Calculated properties

Crystal & Space group & Theory & Result \\
\hline
IrSbS & #29 & a calculation of effective masses (r²SCAN on HSE06's structure, without spin-orbit coupling) & minimum directional electron effective mass 0.64 m_0; heaviest principal electron mass 0.74 m_0; electron effective mass for density of states calculations 0.66 m_0; interband spacing to the next-higher band at the electron band edge 0.64 eV; smallest splitting between the lowest and next conduction bands near the conduction band minimum 0.54 eV; energy of the lowest opposite-spin conduction state above the conduction band minimum 0.00 eV \\
SnAu2CdTe2Se2 & #5 & r²SCAN+rVV10 & minimum directional electron effective mass 0.40 m_0; heaviest principal electron mass 1.47 m_0; interband spacing to the next-higher band at the electron band edge 1.03 eV; smallest splitting between the lowest and next conduction bands near the conduction band minimum 0.87 eV; energy of the lowest opposite-spin conduction state above the conduction band minimum 0.00 eV; smallest principal effective mass of holes 0.43 m_0 \\
Ba16HgMn7I48 & P-1 & r²SCAN+U+rVV10 & minimum directional electron effective mass 37.11 m_0; interband spacing to the next-higher band at the electron band edge 1.43 eV; smallest splitting between the lowest and next conduction bands near the conduction band minimum 1.32 eV; energy of the lowest opposite-spin conduction state above the conduction band minimum 0.00 eV; smallest principal effective mass of holes 4.02 m_0; highest hole effective mass in any crystal direction 32 m_0 \\
Mg7SiN6 & Ibam & r2SCAN & minimum directional electron effective mass 0.26 m_0; heaviest principal electron mass 0.30 m_0; interband spacing to the next-higher band at the electron band edge 1.83 eV; smallest splitting between the lowest and next conduction bands near the conduction band minimum 1.69 eV; energy of the lowest opposite-spin conduction state above the conduction band minimum 0.00 eV; smallest principal effective mass of holes 0.96 m_0 \\